Simulation summary

| compound | symmetry | theory | remark | mixing enthalpy with respect to P6322 BaAl2O4 and P6322 BaGa2O4 [meV per atom] |
|---|---|---|---|---|
| AlBa2Ga3O8 | P3 | PBEsol | doubtful: the cell and its end members may not have kept one structure | 1.938 |